First-principles data

formula	symmetry	case	functional	result	expt.
monoclinic Ag2Br5La	C2/c	-	r2SCAN+rVV10	energy above hull 78 meV/atom; cohesive energy 3.54 eV/atom; density 5.14 g/cm³	-
cubic AlGaIrRu	F-43m	99Ru Mössbauer spectrum	r2SCAN	isomer shift against Ru metal (Ru) -0.58 mm/s; quadrupole coupling (Ru) 0.00 mm/s	-
CsLi3Np2S6	C2/m	-	r2SCAN+rVV10	net magnetic moment 0.00 μB/atom	-
tetragonal GeSiTe2Zr2	P-4m2	-	r2SCAN+rVV10	resistivity times mean free path along worst axis 139 ×10⁻¹⁶ Ω m²	-
tetragonal perovskite strontium tantalum oxynitride	-	-	r2SCAN	computed least direct gap with spin-orbit coupling 1.11 eV	optical gap 2.2 eV (perovskite, diffuse reflectance)
Nd5Cu5O13	P2/m	-	r2SCAN	mean Bader basin volume (Nd) 15.7 Å³; mean Bader basin volume (Cu) 8.8 Å³; mean Bader basin volume (O) 11.3 Å³	-
EuNi2PH	Cmcm	-	r2SCAN	net magnetic moment 0.00 μB/atom	-
trigonal GaLa2Pd6	P-3m1	-	r2SCAN	states at the Fermi level 0.26 per eV per atom	-
ScFePd6	Fm-3m	-	r2SCAN+SOC	orbital moments (spins along a, Sc) -0.002 μB; orbital moments (spins along a, Fe) 0.049 μB; orbital moments (spins along a, Pd) 0.017 μB	-
monoclinic iodine pentoxide (I2O5)	P21/c	-	HSE06	computed band gap 4.03 eV	-
tetragonal Ga9HfZr2	P4/mmm	-	r2SCAN	states at Fermi level with spin-orbit coupling 0.37 per eV per atom	-
monoclinic LaP2Pd8	C2/m	-	r2SCAN	interband ε2 (3 eV) 12; interband ε2 (5 eV) 5.7	-
tetragonal BiIn2Mg4	I-42d	-	r2SCAN	formation energy -0.06 eV/atom	-
orthorhombic Cl5MgNaRb2	Cmc21	-	r2SCAN	r2SCAN gap without the coupling 5.22 eV	-
tetragonal CuFe4Pd15	P4/mmm	-	r2SCAN	mean Bader basin volume (Fe) 10.7 Å³; mean Bader basin volume (Pd) 15.5 Å³; mean Bader basin volume (Cu) 11.5 Å³	-
orthorhombic F4Fr3K	Cmmm	-	r2SCAN	mean Bader charge (Fr) 0.90 e; mean Bader charge (K) 0.89 e; mean Bader charge (F) -0.90 e	-
La2ZnSe4	P21/m	-	r2SCAN+rVV10 shifted to the HSE06 gap	refractive index at long wavelengths 2.76; electronic permittivity 7.62; refractive index at 589 nm 3.07; birefringence at long wavelengths 0.141; birefringence at 589 nm 0.124; onset of direct absorption at 1 per μm 2.39 eV	-
monoclinic BaPd2SbSn	P21/m	-	r2SCAN	width of hyperbolic range 0.00 eV; mean interband ε2 from 800 to 2500 nm 27	-
monoclinic CoKMnS3	P21/m	-	r2SCAN	mean Bader basin volume (K) 20.8 Å³; mean Bader basin volume (Co) 11.8 Å³; mean Bader basin volume (Mn) 11.0 Å³; mean Bader basin volume (S) 28.7 Å³	-
tetragonal CuPS4Sr	I-4	-	r2SCAN+rVV10	mean Bader charge (Sr) 1.58 e; mean Bader charge (Cu) 0.55 e; mean Bader charge (P) 1.35 e; mean Bader charge (S) -0.87 e	-
monoclinic Ag2PuRb2Se4	C2/m	-	r2SCAN+rVV10	nearest neighbours (Ag–Se) 2.62 Å; nearest neighbours (Pu–Se) 2.85 Å; nearest neighbours (Rb–Se) 3.45 Å	-
Ca2HfNbAs4	P2/m	-	r2SCAN	elastic constant (C46) 24.9 GPa	-
hexagonal CaLaMg14	P-6m2	-	r2SCAN	states at the Fermi level 0.41 per eV per atom	-
Rb2IF5	P-1	-	r2SCAN	mean Bader basin volume (Rb) 26.5 Å³; mean Bader basin volume (I) 25.3 Å³; mean Bader basin volume (F) 18.1 Å³	-